[at 0 K, r2SCAN] rhombohedral TlZn₂(BO₃)Br₂ (R3, #146): largest linear electro-optic coefficient at constant strain = 12.63 pm/V, clamped n³r along the optimal direction = 66.0 pm/V, max. n³r^S/ε (ε parallel to the field) = 9.49 pm/V
[at 0 K, PBEsol] monoclinic NaTiO(AsO₄) (Cc, #9): largest linear electro-optic coefficient at constant strain = 42.64 pm/V, max. n³r^S = 455.7 pm/V, max. n³r^S/ε (ε parallel to the field) = 18.99 pm/V